crystal	space group	case	functional	remark	result
ZrPtIn	F-43m, #216	(1 1 0) face, film thickness 9.0 Å	r2SCAN+SOC	doubtful: it includes the strain energy of another functional's geometry	E_surf 1.52 J m-2
InGa2P2Sb	Cm, #8	(0 1 0) face, film thickness 8.2 Å	PBEsol+D3	-	VBM depth below vacuum 5.11 eV
ZnAl3	P4/mmm, #123	(1 1 0) face, film thickness 4.0 Å	r2SCAN+D3(BJ)-ATM	-	E_surf 1.24 J m-2
ordered BeHg0.5Zn0.5S2	Cm, #8	-	HISS	-	computed widest gap in the density of states around EF 3.291 eV; computed HOMO-LUMO gap 3.291 eV
In4PAsSb2	P3m1	-	DFT (PBEsol)	-	enthalpy of formation -0.09 eV per atom
Mg3PdZn	C2/m, #12	-	PET-OMat-S (machine-learned potential)	-	bulk modulus K 57 GPa
ScAuGa	Pnma, #62	-	AM05	-	electronic DOS in a window of about ±0.4 eV centered on the Fermi energy 0.565 states/eV per atom
LaCr4Al8	C2/m, #12	point defect Cd(Al) (14-fold site), 1 in every 16 substituted	DFT (PBEsol)	-	electronic DOS in a window of about ±0.4 eV centered on the Fermi energy 0.800 states/eV per atom; near-EF spin polarization -4.71 %; cell spin magnetic moment 5.816 μB; largest atomic spin magnetic moment 0.819 μB